Computed values

crystal	space group	case	theory	remark	result
FeCo3Ni3	P63/m	(10-10) surface, 11.3 Å film	r2SCAN	-	electronic density of states near the Fermi level (within about 0.2 eV) 0.594 states/eV per atom; spin polarization near the Fermi level -54.37 %; maximum spin magnetic moment on a single atom 3.029 μB
tetragonal Cu1 Pd2 Sc1	I4/mmm	(100) facet, 10.1 Å thick film	HSE06	-	electronic density of states near the Fermi level (within about 0.2 eV) 0.274 states/eV per atom
hexagonal Mg1 Ni3	P6_3/mmc	-	PBEsol	-	electronic density of states near the Fermi level (within about 0.2 eV) 0.997 states/eV per atom; spin polarization near the Fermi level -54.72 %; maximum spin magnetic moment on a single atom 0.390 μB; magneto-crystalline anisotropy energy per atom (positive values indicate an easy axis) -0.037 meV per atom; E_MCA/V (easy axis positive) -0.499 MJ/m³; orbital magnetic moment of the most magnetic element 0.031 μB
tetragonal Al3 Cu1 Ni2	P4/mmm	(110) facet, 4.1 Å thick film	r2SCAN	doubtful	electronic density of states near the Fermi level (within about 0.2 eV) 0.518 states/eV per atom
monoclinic Sc2 Y3	C2/c	-	PBEsol	-	electronic density of states near the Fermi level (within about 0.2 eV) 1.772 states/eV per atom; shear modulus (VRH average) 28.29 GPa; Young's modulus E in the Hill approximation 70.74 GPa; VRH Poisson's ratio 0.251; polycrystalline longitudinal sound velocity 4.488 km s⁻¹; polycrystalline shear wave velocity 2.589 km s⁻¹
trigonal Co1 S1 Te1	P3m1	-	rVV10	-	electronic density of states near the Fermi level (within about 0.2 eV) 0.599 states/eV per atom; ⟨vF⟩ 4.331 10⁵ m/s; shear modulus (VRH average) 20.20 GPa; Young's modulus E in the Hill approximation 53.90 GPa; C11 125.8 GPa; C12 50.45 GPa
Hf4SnC2Se	P-6m2	-	r2SCAN	-	electronic density of states near the Fermi level (within about 0.2 eV) 0.300 states/eV per atom
WTaAs3	C2/m	(100) surface, 22.1 Å film	PBEsol	-	electronic density of states near the Fermi level (within about 0.2 eV) 0.504 states/eV per atom
hexagonal Cd2 Th1	P6/mmm	(10-11) facet, 10.6 Å thick film	HSE06	doubtful	electronic density of states near the Fermi level (within about 0.2 eV) 0.550 states/eV per atom
tetragonal Ag1 Pr1 Sb2	P4/nmm	(100) facet, 4.3 Å thick film	optB86b-vdW+U+SOC	-	electronic density of states near the Fermi level (within about 0.2 eV) 0.559 states/eV per atom; maximum spin magnetic moment on a single atom 1.924 μB; magnitude of the largest atomic orbital magnetic moment 1.208 μB
orthorhombic In2 Sn2 Sr3	Immm	(010) facet, 9.8 Å thick film	PBEsol	-	electronic density of states near the Fermi level (within about 0.2 eV) 0.561 states/eV per atom
orthorhombic O3 Sm1 V1	Pnma	(001) facet, 5.4 Å thick film	PBEsol	-	electronic density of states near the Fermi level (within about 0.2 eV) 1.650 states/eV per atom; spin polarization near the Fermi level 99.18 %; maximum spin magnetic moment on a single atom 5.321 μB